KBa2VS5 [I4/mcm] by PBE => ΔE_f -1.52 eV atom⁻¹
TaNi8 [I4/mmm] by PBE => magnetic moment per atom 0.14 μ_B/atom
Na2PdC2 [P-3m1] by r²SCAN => shear elastic modulus 21 GPa, Young's modulus (Y) 56 GPa
Rb3As2I9 [P-3m1] by HSE06 => calculated minimum direct energy gap 1.90 eV
YCuTeSe [P3m1] by HSE06 => calculated E_gap 1.64 eV
NbO [Pm-3m], element: Li by r²SCAN => mean binding energy of lithium atoms occupying interstitial voids 0.17 eV atom⁻¹, V_avg for Li intercalation 0.17 V, volume expansion upon Li insertion 5.1 %, energy of the Li-filled structure relative to competing phases 199 meV atom⁻¹, largest strain induced by full lithium uptake 1.7 %
Ti4As3 [I-43d] by r²SCAN => atomic volume 16.1 Å3/atom
CsFeO2 [Ima2] by r²SCAN => atomic volume 18.4 Å3/atom